DFT results

When a (0 1 0)-oriented surface of orthorhombic MoB is calculated with PET-MAD, the adsorption energy of intact H2 from a machine-learned potential, with geometries optimized by the same potential is -0.41 eV.

When PdSO3 in P21/m, #11 is calculated with G0W0 from r²SCAN (with r²SCAN's spin-orbit coupling added), the theoretical direct QP gap (G₀W₀+SOC) is 3.00 eV and the theoretical minimum direct gap minus fundamental gap from G0W0 with spin-orbit coupling is 0.21 eV.

When a (1 1 -1)-oriented surface of hafnium tungsten oxide (HfWO4) in P2/c, #13 is calculated with r2SCAN (remark: perhaps lowered by a distortion), the specific surface energy is 0.87 J/m2.

When RbCaCl3 in R-3c is calculated with r²SCAN+rVV10, the theoretical energy band gap is 5.96 eV.

We ran r²SCAN+rVV10 on Sb4S5Cl2 in Pnma, #62 and found that its density is 4.19 g/cm3, its energy relative to competing phases is 0 meV/atom and its E_coh is 3.17 eV per atom.

When rubidium potassium cobalt oxide (Rb2K4Co2O5) in P42/mnm, #136 is calculated with r²SCAN+rVV10, the site magnetic moment (max.) is 2.23 μ_B, the magnetization is 0.00 T and the ferromagnetic stabilization energy relative to the lowest competing magnetic order is -95 meV per magnetic atom.

We ran r2SCAN on the Ba-Sn compound BaSn in Cmcm, #63 and found that its ΔH_f is -0.85 eV per atom.

When thallium iron oxide (Tl3FeO6) in R-3, #148 is calculated with HSE06, the mean atomic volume is 13.4 Å³/atom.